compound  space group  system  method  remark  result
F5 O2 Y3  Pnma, #62  -  DFT-r2SCAN  -  high-frequency dielectric constant 2.91; ionic part of the relative permittivity 9.72; RI 1.71; birefringence δ 0.051; reflectance in the transparent region below the gap 0.068; α$_e$ 12.1 Å³ per formula unit
Bi1 Cr2 Ga1 S6  P2$_1$/m, #11  T/K = 600  DFT-r2SCAN  -  median heat-carrier speed in the least thermally conductive direction 1.8 km/s; median lifetime of the phonons responsible for heat conduction along the hardest heat-flow direction 27 ps
Nb21 S8  I4/m, #87  T/K = 300  DFT-r2SCAN  metallic, and in good metals electrons carry most of the heat; the lattice part leaves out scattering by electrons, so may be too high  lattice thermal conductivity (κ$_l$) along [100] 5.0 W m⁻¹ K⁻¹; κ$_L$,b 5.0 W m⁻¹ K⁻¹; lattice part of the thermal conductivity along c 15 W m⁻¹ K⁻¹
K2PtF6  P-3m1  at 300 K  DFT-r2SCAN  -  κ$_{ph}$ 0.94 W m⁻¹ K⁻¹; phonon thermal conductivity of the isotopically pure crystal 0.94 W m⁻¹ K⁻¹; phonon thermal conductivity for a grain size of 100 nm 0.86 W m⁻¹ K⁻¹; lattice thermal diffusivity 0.39 mm²/s; volumetric heat capacity at constant volume 2.42 MJ/(m³ K); heat-capacity-weighted mean anharmonic linewidth relative to frequency (%) 7.9